First-principles data

compound, symmetry, case, functional, remark, result
B-Ta2O5, -, "+2.4% biaxial strain in the (001) plane, other dimensions held", SevenNet-0 (machine-learned potential), -, elastic strain energy 13.13 meV/atom; avg. in-plane stress (+ = tension) 6.867 GPa
Co4GeSi3, R3, +1% uniaxial strain along [0001], DFT (PBEsol), -, elastic strain energy 0.948 meV/atom; uniaxial normal stress (compression negative) 2.897 GPa
TiSiC2, P6_3mc, +3% biaxial strain in the (0001) plane, PET-MAD-S 1.6 (machine-learned potential), -, elastic strain energy 24.27 meV/atom; avg. in-plane stress (+ = tension) 10.50 GPa
AlGa2InSe6, R3, +2.4% biaxial strain in the (0001) plane, PET-MAD-S 1.6 (machine-learned potential), -, elastic strain energy 11.16 meV/atom; avg. in-plane stress (+ = tension) 3.223 GPa
MnCoNi2, Pmmm, +1.5% biaxial strain in the (010) plane, MEAM (force field), -, elastic strain energy 3.086 meV/atom; avg. in-plane stress (+ = tension) 2.846 GPa
Mo3W, Cmmm, "-4.5% uniaxial strain along [010], other dimensions held", DFT (r2SCAN), doubtful, elastic strain energy 47.40 meV/atom
GeSi3, C2, -1.5% biaxial strain in the (001) plane, DFT (PBEsol), -, elastic strain energy 5.069 meV/atom; avg. in-plane stress (+ = tension) -2.458 GPa
orthorhombic tridymite (SiO2), C222_1, +3% biaxial strain in the (100) plane, non-SCC DFTB (tight binding), -, elastic strain energy 7.726 meV/atom; avg. in-plane stress (+ = tension) 2.859 GPa
NiCo3Fe4, Im-3m, -2% uniaxial strain along [111], PET-OMat-S (machine-learned potential), -, elastic strain energy 4.362 meV/atom; uniaxial normal stress (compression negative) -6.263 GPa
InScN2, R-3m, "+1.5% biaxial strain in the (0001) plane, other dimensions held", DFT (PBEsol), -, elastic strain energy 7.668 meV/atom; avg. in-plane stress (+ = tension) 6.960 GPa
Nb4S3Se5, P3m1, +1.5% biaxial strain in the (0001) plane, GFN1-xTB (tight binding), -, elastic strain energy 3.217 meV/atom; avg. in-plane stress (+ = tension) 1.699 GPa
Pt4GeSi3, Cm, +4.5% shear strain between [100] and [001], PET-OMat-S (machine-learned potential), -, elastic strain energy 8.893 meV/atom; shearing stress 3.962 GPa
GeSi7, R3, "-4.5% biaxial strain in the (0001) plane, other dimensions held", PET-OMat-S (machine-learned potential), -, elastic strain energy 50.31 meV/atom; avg. in-plane stress (+ = tension) -10.33 GPa
ZrCaSi2, Amm2, +2% biaxial strain in the (001) plane, PET-OMat-S (machine-learned potential), -, elastic strain energy 9.816 meV/atom; avg. in-plane stress (+ = tension) 3.782 GPa
WGeSi, Cmcm, +1.6% uniaxial strain along [100], SCAN, -, elastic strain energy 4.604 meV/atom; uniaxial normal stress (compression negative) 6.537 GPa
AlGa2P3, Imm2, +2.25% shear strain between [001] and [100], DFT (PBE), -, elastic strain energy 2.072 meV/atom; shearing stress 1.413 GPa